## CsRbLi3Br5 (space group Cm)
WC results
remark: without LO-TO splitting
highest Γ-point phonon frequency: 356 1/cm